{"compound": "hexagonal Ti5Ge3O", "space_group": "P63/mcm", "method": "r2SCAN meta-GGA", "compressive thermal stress along a per unit temperature rise in a fixed cell at 300 K [MPa/K]": 4.3, "thermal pressure slope ∂Pth/∂T along b at 300 K [MPa/K]": 4.3, "thermal pressure slope ∂Pth/∂T along c at 300 K [MPa/K]": 5.5}
{"compound": "CrB-type NbB", "space_group": "Cmcm", "method": "r2SCAN meta-GGA", "compressive thermal stress along a per unit temperature rise in a fixed cell at 300 K [MPa/K]": 4.1, "thermal pressure slope ∂Pth/∂T along b at 300 K [MPa/K]": 4.0, "thermal pressure slope ∂Pth/∂T along c at 300 K [MPa/K]": 3.9}
{"compound": "tetragonal Sn2Co", "space_group": "I4/mcm", "method": "r2SCAN meta-GGA", "compressive thermal stress along a per unit temperature rise in a fixed cell at 300 K [MPa/K]": 5.3, "thermal pressure slope ∂Pth/∂T along b at 300 K [MPa/K]": 5.3, "thermal pressure slope ∂Pth/∂T along c at 300 K [MPa/K]": 4.6}
{"compound": "EuFe2As2", "space_group": "I4/mmm", "method": "r2SCAN meta-GGA", "compressive thermal stress along a per unit temperature rise in a fixed cell at 300 K [MPa/K]": 2.9, "thermal pressure slope ∂Pth/∂T along b at 300 K [MPa/K]": 2.9, "thermal pressure slope ∂Pth/∂T along c at 300 K [MPa/K]": 2.4}
{"compound": "orthorhombic ZnCd2Se3", "space_group": "Imm2", "method": "r2SCAN+rVV10", "compressive thermal stress along a per unit temperature rise in a fixed cell at 300 K [MPa/K]": 0.85, "thermal pressure slope ∂Pth/∂T along b at 300 K [MPa/K]": 0.82, "thermal pressure slope ∂Pth/∂T along c at 300 K [MPa/K]": 0.86}
{"compound": "rhombohedral GaSc3O6", "space_group": "R-3", "method": "r2SCAN meta-GGA", "compressive thermal stress along a per unit temperature rise in a fixed cell at 300 K [MPa/K]": 3.9, "thermal pressure slope ∂Pth/∂T along b at 300 K [MPa/K]": 3.9, "thermal pressure slope ∂Pth/∂T along c at 300 K [MPa/K]": 3.5}
{"compound": "trigonal Ge3SiO8", "space_group": "P3221", "method": "r2SCAN meta-GGA", "compressive thermal stress along a per unit temperature rise in a fixed cell at 300 K [MPa/K]": 1.0, "thermal pressure slope ∂Pth/∂T along b at 300 K [MPa/K]": 1.0, "thermal pressure slope ∂Pth/∂T along c at 300 K [MPa/K]": 0.64}
{"compound": "orthorhombic PtGe2", "space_group": "Pnnm", "method": "r2SCAN meta-GGA", "compressive thermal stress along a per unit temperature rise in a fixed cell at 300 K [MPa/K]": 4.0, "thermal pressure slope ∂Pth/∂T along b at 300 K [MPa/K]": 3.4, "thermal pressure slope ∂Pth/∂T along c at 300 K [MPa/K]": 4.8}
{"compound": "InAlSb2", "space_group": "I-42d", "method": "r2SCAN+rVV10", "compressive thermal stress along a per unit temperature rise in a fixed cell at 300 K [MPa/K]": 0.77, "thermal pressure slope ∂Pth/∂T along b at 300 K [MPa/K]": 0.77, "thermal pressure slope ∂Pth/∂T along c at 300 K [MPa/K]": 0.74}
{"compound": "orthorhombic Bi2SiO5", "space_group": "Cmc21", "method": "r2SCAN meta-GGA", "compressive thermal stress along a per unit temperature rise in a fixed cell at 300 K [MPa/K]": 1.6, "thermal pressure slope ∂Pth/∂T along b at 300 K [MPa/K]": 1.7, "thermal pressure slope ∂Pth/∂T along c at 300 K [MPa/K]": 0.55}
{"compound": "rhombohedral AlZnPSe", "space_group": "R3m", "method": "r2SCAN meta-GGA", "compressive thermal stress along a per unit temperature rise in a fixed cell at 300 K [MPa/K]": 1.3, "thermal pressure slope ∂Pth/∂T along b at 300 K [MPa/K]": 1.3, "thermal pressure slope ∂Pth/∂T along c at 300 K [MPa/K]": 1.4}
{"compound": "Mn3V2O8", "space_group": "Cmce", "method": "r2SCAN+U", "compressive thermal stress along a per unit temperature rise in a fixed cell at 300 K [MPa/K]": 3.3, "thermal pressure slope ∂Pth/∂T along b at 300 K [MPa/K]": 2.4, "thermal pressure slope ∂Pth/∂T along c at 300 K [MPa/K]": 2.3}
{"compound": "MgPd5P", "space_group": "P4/mmm", "method": "r2SCAN meta-GGA", "compressive thermal stress along a per unit temperature rise in a fixed cell at 300 K [MPa/K]": 5.5, "thermal pressure slope ∂Pth/∂T along b at 300 K [MPa/K]": 5.5, "thermal pressure slope ∂Pth/∂T along c at 300 K [MPa/K]": 5.2}
{"compound": "wurtzite CdS", "space_group": "P63mc", "method": "r2SCAN+rVV10", "compressive thermal stress along a per unit temperature rise in a fixed cell at 300 K [MPa/K]": 0.55, "thermal pressure slope ∂Pth/∂T along b at 300 K [MPa/K]": 0.55, "thermal pressure slope ∂Pth/∂T along c at 300 K [MPa/K]": 0.51}
{"compound": "wurtz-stannite FeCu2SiS4", "method": "r2SCAN meta-GGA", "compressive thermal stress along a per unit temperature rise in a fixed cell at 300 K [MPa/K]": 2.0, "thermal pressure slope ∂Pth/∂T along b at 300 K [MPa/K]": 2.3, "thermal pressure slope ∂Pth/∂T along c at 300 K [MPa/K]": 2.1}
{"compound": "C14 Laves phase Zn2Mg", "method": "r2SCAN meta-GGA", "compressive thermal stress along a per unit temperature rise in a fixed cell at 300 K [MPa/K]": 4.6, "thermal pressure slope ∂Pth/∂T along b at 300 K [MPa/K]": 4.6, "thermal pressure slope ∂Pth/∂T along c at 300 K [MPa/K]": 4.6}